Formula	Symmetry	Case	Method	Remark	Highest zone-center phonon frequency [cm⁻¹]
Y$_{2}$OS$_{2}$	No. 129	-	HSE06+D3(BJ)	without LO-TO splitting	571
Hg$_{2}$Zn$_{2}$Se$_{3}$Te	No. 5	-	Stillinger-Weber (force field)	without LO-TO splitting	310
ZrPt2Ni	I4/mmm	-	HISS	without LO-TO splitting	203
americium oxychloride	-	2D sheet	DFT-r2SCAN	doubtful; without LO-TO splitting	465
SrHfGe$_{2}$O$_{6}$	No. 216	-	MACE-MPA-0 (machine-learned potential)	without LO-TO splitting	815
Au1 P2 Zr1	P4/nmm	-	DFT-PBEsol	without LO-TO splitting	328
Ni$_{4}$BiSn$_{2}$Sb	No. 139	-	DFT-PBEsol	without LO-TO splitting	204
NaSrPbNbO$_{6}$	No. 216	-	MACE-MPA-0 (machine-learned potential)	without LO-TO splitting	771